First-principles data

1. clean Si(100)-p(2×2) surface with asymmetric dimers, C atom (in C4H10Al; bonded to 3 H and C; one of 2 alike) of reacted AlEt3 (split into C4H10Al (on Si) and C2H5 (on Si)), coverage 0.85 × 10¹⁴ cm⁻²: PBEsol ΔSCF on r2SCAN+rVV10 geometries (remark: not checked against measurements; other products may be lower) C 1s binding energy shift relative to C bonded to 3 H and C in gas-phase AlEt3 -0.93 eV